Calculated properties

Task: estimate the Boltzmann equation in r2SCAN+U result for Na₂Mn₃O₇ (P-1, #2) (remark: without scattering by spins).
Answer: r2SCAN+U BTE lattice thermal conductivity κ_lat at 300 K, averaged over x, y and z 7.90 W/m-K and average lattice thermal conductivity at 300 K for a grain size of 20 nm (r2SCAN+U) 3.01 W/m-K

Task: estimate the Boltzmann equation in r2SCAN+U result for LaMoO₃ (Pnma, #62) (temperature: 300, grain: 50) (remark: without scattering by spins).
Answer: r2SCAN+U BTE lattice thermal conductivity κ_lat at 300 K, averaged over x, y and z 5.23 W/m-K, κ_lat along the lowest-conductivity axis (T = 300 K, BTE, r²SCAN+U) 4.99 W/m-K, ratio of maximum to minimum directional lattice thermal conductivity at 300 K from the Boltzmann transport equation with r2SCAN+U 1.09 and average lattice thermal conductivity at 300 K for a grain size of 50 nm (r2SCAN+U) 3.0 W/m-K

Task: estimate the Boltzmann equation in r2SCAN+U result for BiCrO₄F (P2₁/c, #14) (temperature: 300).
Answer: r2SCAN+U BTE lattice thermal conductivity κ_lat at 300 K, averaged over x, y and z 0.95 W/m-K, lattice thermal conductivity along the least conductive direction at 300 K (r2SCAN+U) 0.81 W/m-K, r2SCAN+U anisotropy ratio (max/min) of the lattice thermal conductivity at 300 K 1.41, mean relative phonon linewidth at 300 K (r2SCAN+U) 6.7 % and coherence fraction κC/κL at 300 K (r2SCAN+U, BTE) 44.00 %

Task: estimate the Boltzmann equation in r2SCAN+U result for Bi₂MgMnO₆ (P2₁/c, #14) (temperature: 300, grain: 50) (remark: without scattering by spins).
Answer: r2SCAN+U BTE lattice thermal conductivity κ_lat at 300 K, averaged over x, y and z 1.65 W/m-K, κ_lat along the lowest-conductivity axis (T = 300 K, BTE, r²SCAN+U) 1.45 W/m-K, ratio of maximum to minimum directional lattice thermal conductivity at 300 K from the Boltzmann transport equation with r2SCAN+U 1.29 and average lattice thermal conductivity at 300 K for a grain size of 50 nm (r2SCAN+U) 1.3 W/m-K

Q: What does Boltzmann equation in r2SCAN+U give for PdV₂O₆ (P-1, #2) (temperature: 300)?
A: The r2SCAN+U BTE lattice thermal conductivity κ_lat at 300 K, averaged over x, y and z is 8.02 W/m-K, the lattice thermal conductivity along the least conductive direction at 300 K (r2SCAN+U) is 5.13 W/m-K, the ratio of maximum to minimum directional lattice thermal conductivity at 300 K from the Boltzmann transport equation with r2SCAN+U is 2.08, the mean phonon Γ/ω at 300 K (r2SCAN+U BTE) is 1.92 % and the coherence fraction κC/κL at 300 K (r2SCAN+U, BTE) is 4.44 %.